Crystal & Symmetry & System & Functional & Remark & Result \\
\hline
Cu2Pd4AuSn & Amm2, no. 38 & - & r²SCAN & - & atomic volume 15.1 Å3/atom \\
ordered SnS0.5Te0.5 & Pmc2_1, no. 26 & - & HSE06 & - & calculated bandgap energy 0.60 eV \\
RhAuCuZn & F-43m, no. 216 & - & HSE12s & - & calculated bandgap energy 0.00 eV \\
Mg2Ga (0001) & P6_3/mmc, no. 194 & 7.2-Å-thick slab & optB86b-vdW & doubtful & density of electronic states g(E) within roughly 0.2 eV on either side of the Fermi level 0.508 states/eV per atom \\
AgFeS2 & I-42d, no. 122 & Cu substitutional on Ag (Cu_{Ag}), substituted fraction x = 1/16 & HSE06 & doubtful: it includes the strain energy of another functional's geometry & substitution energy -0.20 eV \\
Ir5Rh4 & I4/mmm & (100) surface, 16.1 Å film & r²SCAN & - & mean nearest-neighbour (NN) spacing 2.635 Å; film thickness measured between the outermost atomic centers 14.64 Å; closest atom–atom distance 2.562 Å \\
Pd2Au2Cu (110) & C2/m, no. 12 & 10.6-Å-thick slab & HSE06 & - & WF 4.88 eV \\
Zr2NbAg (110) & P4/mmm, no. 123 & 7.2-Å-thick slab & PBEsol & - & WF 4.18 eV \\
Ti2NbSn (001) & Cmcm, no. 63 & 7.1-Å-thick slab & PBEsol & - & WF 4.36 eV \\
CmAs (001) & Fm-3m, no. 225 & 14.5-Å-thick slab & HISS & doubtful: it includes the strain energy of another functional's geometry & γ_surf 0.66 J/m² \\
In5N2PAs2 & Imm2, no. 44 & - & mBEEF & - & density of electronic states g(E) within roughly 0.2 eV on either side of the Fermi level 0.024 states/eV per atom \\
Heusler MnFe2Ge (110) & - & 6.0-Å-thick slab & HSE06 & doubtful & WF 4.46 eV \\
Mg2C3 & Pnnm & Na substituting for Mg, 1 in 16 & r2SCAN+D3(BJ)-ATM & doubtful: the moment doesn't fit the electron count, so bands are partly filled on this k-mesh & total spin moment ms of the cell 0.778 μB; largest single-site spin moment (m_max) 0.048 μB \\
ScInAlN3 & P2/m, no. 10 & Si substitutional on Al (Si_{Al}), substituted fraction x = 1/4 & HSE06 & - & calculated maximum gap around the Fermi energy 1.732 eV; calculated HOMO-LUMO gap 0.000 eV \\
Ti3Pd3Ge2Si & - & (10-10) film, about 11 Å thick (on the ordered crystal's own axes), with Sn for the outermost Ge & PBEsol & - & density of electronic states g(E) within roughly 0.2 eV on either side of the Fermi level 0.857 states/eV per atom; spin polarization near the Fermi level 17.07 %; largest single-site spin moment (m_max) 0.655 μB \\
Na4TlI5 (010) & Immm, no. 71 & 13.2-Å-thick slab & HSEsol & - & calculated bandgap energy 4.17 eV \\